Task: estimate the ωB97X-D3(BJ) result for the MoCl4 + SiCl4 abstraction channel of the gas-phase MoCl5 + SiCl3 reaction.
Answer: reaction entropy ΔSr (298 K, 1 bar) -24.5 J/(mol K) and zero-point vibrational energy contribution to the heat of reaction 1.2 kJ mol⁻¹

Task: estimate the r²SCAN-D4/SMD//B3LYP-D4 result for aqueous-phase, H2PO4⁻-mediated Si–N hydrolysis of the SiN_x cluster model Si(NHSiH3)2(NH2)-NH2 (1 M etchant, 3 more waters treated explicitly, associative channel) (remark: this method missed its lab check; the change with temperature is unreliable; ωB97M-V's Si-N barriers are far below those from measured etch rates).
Answer: log10 of the per-bond transition state theory rate in s⁻¹ at 80 °C in 1 M etchant 4.9 and log10 of the per-bond transition state theory rate in s⁻¹ at 160 °C in 1 M etchant 5.7